DFT results

complex of Pt_Mo and a nearby H adatom in unsupported monolayer 2H-MoS2 by HSE06 (remark: a hybrid suits the metal reservoir poorly; a lower bound, as the guest's own compounds aren't counted; not checked against measurements) => formation energy when neutral (Mo-rich, with Pt from fcc Pt and H from H2 gas) 4.44 eV, formation energy when neutral (S-rich, with Pt from fcc Pt and H from H2 gas) 1.52 eV
RuAl [Pm-3m], Mn diffusing by the vacancy mechanism, substituting for Ru, as a complex with a vacant Ru site by RPBE on r2SCAN geometries (remark: not checked against measurements) => solute–vacancy binding energy (positive = attractive) 0.04 eV